HSE06 gives a near-interface H_i at the GaN(1-100)/SiO2 interface (5.7 Å into the GaN from interface 1, bonded to 1 Ga + 1 N at charge +1, bonded to 3 Ga at charge -1) (remark: one site in one model; shallow levels aren't counted) an energetically favoured charge state with E_F at the top of the GaN valence band of 1 e and a stable charge state at the CBM of GaN of -1 e. HSE06 gives a near-interface Ga dangling bond with three N back-bonds at HfO2/GaN(0001) (distance from interface 1 0.7 Å, within GaN, (0001) Ga-face in contact with HfO2) (remark: one site in one model; shallow levels aren't counted) an energetically favoured charge state with E_F at the top of the GaN valence band of 1 e and a stable charge state at the CBM of GaN of 0.00 e. HISS gives a Ga dangling bond (backed by three N) with Si in place of the Ga near the interface of Si3N4 on the polar faces of GaN (distance from interface 1 0.6 Å, within GaN, (0001) Ga-face in contact with Si3N4) (remark: one site in one model; shallow levels aren't counted; the defect moves or rebonds away from this site; a nearby site is lower; its depth differs with its charge) an energetically favoured charge state with E_F at the top of the GaN valence band of 2 e and a stable charge state at the CBM of GaN of 0.00 e. r2SCAN predicts that a near-interface H_i at the GaN(0001)/Al2SiO5 interface (5.1 Å into the GaN from interface 2, the N face, (000-1), of GaN against Al2SiO5, bonded to 1 Ga + 1 N at charge +1, bonded to 3 Ga at charge -1) (remark: one site in one model; shallow levels aren't counted) has an energetically favoured charge state with E_F at the top of the GaN valence band of 1 e and a stable charge state at the CBM of GaN of -1 e.